DFT results

CoV3N4 (space group P63/mmc) / DFT (r2SCAN) (remark: the magnetic order is undecided) / net magnetic moment: 0.25 μB/atom
Ba4IrO7 (space group P-1) / DFT (r2SCAN) / net magnetic moment: 0.00 μB/atom
Y3MnAl4O12 (space group Ibca) / r2SCAN+U (remark: the magnetic order is undecided) / net magnetic moment: 0.20 μB/atom
CdCN2 (space group R-3m) / hybrid DFT (HSE06) / net magnetic moment: 0.00 μB/atom
TlReO4 (space group I4_1/a) / DFT (r2SCAN) / net magnetic moment: 0.00 μB/atom
ε-Cu15Si4 / DFT (r2SCAN) / net magnetic moment: 0.00 μB/atom
CaGe(BO3)2 (space group R-3c) / DFT (r2SCAN) / net magnetic moment: 0.00 μB/atom
ScVO3 (space group R-3) / DFT (r2SCAN) (remark: the magnetic order is undecided) / net magnetic moment: 0.40 μB/atom
NbSiP (space group P4/nmm) / DFT (r2SCAN) / net magnetic moment: 0.00 μB/atom
NaSrCaSiO4F (space group Fmmm) / DFT (r2SCAN) / net magnetic moment: 0.00 μB/atom
LiBaScS3 (space group Cmcm) / DFT (r2SCAN) / net magnetic moment: 0.00 μB/atom
Sr5Ta4O15 (space group P-3m1) / r2SCAN+rVV10 / net magnetic moment: 0.00 μB/atom